Simulation summary

Calculations on W at the Hf position paired with an interstitial H atom (W_Hf–H_i) in ordered Hf0.5Zr0.5O2 (Pc, #7) (polar orthorhombic phase, Hf and Zr in alternate (001) planes, charge 0, spin 1/2, about C1 symmetry, nucleus: Zr with 7 O at 2.04 to 2.26 Å, 3.49 Å from the atom with the most spin) with HSE (remark: hardly checked against measurements for such a metal; the isotropic part is numerically unsure by about 3 MHz; the isotropic part lacks core polarization) yield a zirconium-91 principal hyperfine coupling (smallest in magnitude) of -8.39 MHz, a ⁹¹Zr hyperfine interaction tensor eigenvalue of second-largest magnitude of -9.20 MHz and a largest-magnitude principal value of the ⁹¹Zr hyperfine tensor of -9.98 MHz.
Calculations on Pd at the Zr position (PdZr) in monoclinic O2Zr (charge -3, spin 1/2, about C1 symmetry, nucleus: Zr with 7 O at 2.06 to 2.32 Å, 2.93 Å from the atom with the most spin) with HSE (remark: hardly checked against measurements for such a metal; the isotropic part is numerically unsure by about 3 MHz; the isotropic part lacks core polarization) yield a zirconium-91 principal hyperfine coupling (smallest in magnitude) of 1.96 MHz, a ⁹¹Zr hyperfine interaction tensor eigenvalue of second-largest magnitude of 2.61 MHz and a largest-magnitude principal value of the ⁹¹Zr hyperfine tensor of 2.76 MHz.
With HSE, we obtain for interstitial H in ZrSiO4 (I41/amd) (charge 0, spin 1/2, about C1 symmetry, nucleus: Zr with 8 O at 2.16 to 2.34 Å and 1 H at 2.53 Å, with the most spin) (remark: hardly checked against measurements for such a metal; this charge is never the stable one; much of the isotropic part may be the PAW potential's error; the isotropic part is numerically unsure by about 3 MHz; the orbital term is left out, and may be large; the isotropic part lacks core polarization) a zirconium-91 principal hyperfine coupling (smallest in magnitude) of 128 MHz, a ⁹¹Zr hyperfine interaction tensor eigenvalue of second-largest magnitude of 139 MHz and a largest-magnitude principal value of the ⁹¹Zr hyperfine tensor of 214 MHz.